First-principles data

Mo3Al [No. 223], helium interstitial (He_i), other low-energy He site, coordination shell 3 Mo + 1 Al, distance to nearest ideal Al position 1.68 Å by r2SCAN+rVV10 on rescaled r2SCAN geometries (remark: not checked against measurements) → relative energy (above r2SCAN's most stable site, which has He next to 3 Mo and 2 Al; without zero-point energy) 0.17 eV
Cu [Fm-3m], interstitial Br, another low site, Br next to 7 Cu, 1.57 Å from the nearest ideal Cu site by PBEsol on rescaled r2SCAN geometries (remark: not checked against measurements; the small cell strains the interstitial, raising its energy) → relative energy (above r2SCAN's most stable site, which has Br next to 6 Cu, host Cu displaced off the lattice sites; without zero-point energy) 0.06 eV
iridium monosilicide [No. 62], bromine interstitial (Br_i), alternative local-minimum site for Br (4 Ir, 5 Si neighbours, host Si/Ir displaced off lattice), 1.07 Å from the nearest ideal Ir position by PBEsol on rescaled r2SCAN geometries (remark: not checked against measurements; the lowest interstitial has a host atom off its site, which may take a high barrier to reach; the small cell strains the interstitial, raising its energy) → relative energy (above r2SCAN's most stable site, which has Br next to 6 Ir and 3 Si, host Si displaced off the lattice sites; without zero-point energy) -0.23 eV
zirconium disilicide [No. 63], chlorine interstitial (Cl_i), a further low-energy defect structure, host Si dislodged to an off-lattice position by Cl taking its site, 2 Zr and 7 Si around the Cl atom, which lies 0.58 Å from the closest ideal Si site by PBEsol on rescaled r2SCAN geometries (remark: not checked against measurements) → relative energy (above r2SCAN's most stable site, which has Cl next to 2 Zr and 7 Si, host Si displaced off the lattice sites; without zero-point energy) 0.02 eV